cubic perovskite strontium chromite by r2SCAN, at 300 K with vibrations => volume at 300 K with vibrations by r2SCAN 11.24 Å³ per atom